Within DFT (LDA), a (110)-oriented Mn2NiAl3 surface (P4/mmm, No. 123) (7.8-Å-thick slab) is found to have a WF of 4.54 eV.
Within r2SCAN+D4, the (110) surface of BeCu (Pm-3m) (20.7 Å film) (remark: doubtful: it includes the strain energy of another functional's geometry) is found to have a surface energy of 2.21 J/m^2.
BaAu4As2 (C2/m, No. 12) was studied in PET-OMat-S (machine-learned potential), where its volume per atom equals 25.2 Å3/atom.
A neutral sulfur interstitial in W2VReS8 (Pmm2, No. 25) (supercell size: 24 atoms, reference: pure elements) was studied in SCAN+rVV10 (remark: doubtful: it includes the strain energy of another functional's geometry), where its formation energy equals 2.59 eV.
Within MACE-MPA-0+D3(BJ) (machine-learned potential), a neutral titanium antisite on the strontium site in SrPbTi2O6 (C2/m, No. 12) (supercell size: 40 atoms, reference: pure elements) is found to have a formation energy of 0.83 eV.
A neutral cobalt antisite on the scandium site in ScHfIrCo (F-43m, No. 216) (32 atoms/cell) was studied in r2SCAN+rVV10, where its DOS within ~0.4 eV of EF equals 0.337 states/eV per atom, its DOS spin polarization near EF equals 57.82 %, its cell spin magnetic moment equals 10.23 μB and its largest on-site spin moment equals 2.217 μB.
Within rMS-RPBEl, HfRhPdSn (F-43m, No. 216) is found to have a DOS within ~0.4 eV of EF of 0.562 states/eV per atom.
Within rVV10, Te substituting for Se in Ti3Se2 (I4/mmm) (1 in 10) is found to have a ΔE_sub of 1.04 eV.
Within DFT-HSE06, Ba2IrO6 (Fm-3m) is found to have a DOS within ~0.2 eV of EF of 0.517 states/eV per atom.
Within DFT-r2SCAN, a neutral Sb vacancy in CaFe4Sb12 (Im-3) (34-atom cell) is found to have a DOS within ~0.4 eV of EF of 0.445 states/eV per atom, a DOS spin polarization near EF of -48.94 %, a cell spin magnetic moment of 8.505 μB and a largest on-site spin moment of 2.461 μB.
Within DFT-r2SCAN, antimony at the phosphorus position (8-fold site) in La2Cu2P3 (P-1, No. 2) (1-in-12 replacement) is found to have a ΔE_sub of 1.00 eV.
Within DFT-PBEsol, a (11-20)-oriented CaIr2O6 surface (P-31m, No. 162) (7.9-Å-thick slab) is found to have a net spin moment of 0.00 μB/atom.
Within BLYP, Sr3NbTi2O9 (P-3m1, No. 164) is found to have a DOS within ~0.4 eV of EF of 0.188 states/eV per atom.
A neutral missing mercury atom (site 4 of 4) in Mg2CdHg4Te7 (R3m, No. 160) (supercell size: 42 atoms, reference: pure elements) was studied in PET-OMAD-S (machine-learned potential), where its formation energy equals 1.77 eV.
a (110)-oriented MnCo4 surface (I4/m, No. 87) (7.7-Å-thick slab) was studied in BEEF-vdW, where its DOS within ~0.2 eV of EF equals 1.206 states/eV per atom, its DOS spin polarization near EF equals -67.93 % and its largest on-site spin moment equals 3.245 μB.
A neutral missing oxygen atom (next to 2 Sb) in pyrochlore calcium pyroantimonate (44 atoms/cell) was studied in r2SCAN0, where its calculated largest eigenvalue gap in the neighborhood of the Fermi level equals 2.728 eV and its calculated HOMO-LUMO energy gap ΔEHL equals 2.728 eV. In the lab, undoped Ca2Sb2O7 (Imma) shows a band gap of 4.02 eV.
Within DFT-r2SCAN, lead at the silicon position (site 5 of 7) in ordered Sn0.25Ge0.3125Si0.4375 (P3m1, No. 156) (1-in-21 replacement) is found to have a ΔE_sub of 0.31 eV.
A neutral gallium antisite on the arsenic site (site 1 of 2) in ordered GaAs0.6Sb0.4 (I-4m2, No. 119) (30 atoms/cell) was studied in DFT-r2SCAN, where its calculated largest eigenvalue gap in the neighborhood of the Fermi level equals 0.324 eV and its calculated HOMO-LUMO energy gap ΔEHL equals 0.000 eV. As measured, GaAs0.6Sb0.4 (alloy, F-43m) has a band gap of 0.95 eV (298 K, E0 transition; flash-evaporated films and bulk samples, optical measurement).
Co6Ge2Si (P-62m) was studied in WC, where its net spin moment equals 0.60 μB/atom.
Gallium at the zinc position in BeZn3S4 (P-43m, No. 215) (1-in-12 replacement) was studied in DFT-HSE06 (remark: doubtful: it includes the strain energy of another functional's geometry), where its ΔE_sub equals 2.07 eV.
Within DFT-HSE06, Pd substituting for Ir in ScIr2In (P4/mmm) (1 in 16) is found to have a ΔE_sub of -0.25 eV.
Ru substituting for Fe in FeCo4 (P-3m1) (16.7% Ru) was studied in r2SCAN+rVV10 (remark: doubtful: the k-mesh, or the interpolation on it, may be too coarse), where its cell spin magnetic moment equals 56.57 μB.
Yttrium at the titanium position (10-fold site) in Ti2PtNiSi2 (R3m, No. 160) (1-in-8 replacement) was studied in DFT-HSE06 (remark: doubtful: it includes the strain energy of another functional's geometry), where its ΔE_sub equals 0.94 eV.
Ge substituting for C in MgLa2MnC (P4/mmm) (1 in 6) was studied in DFT-PBEsol, where its DOS within ~0.4 eV of EF equals 0.849 states/eV per atom, its DOS spin polarization near EF equals -27.71 %, its cell spin magnetic moment equals 8.468 μB and its largest on-site spin moment equals 2.119 μB.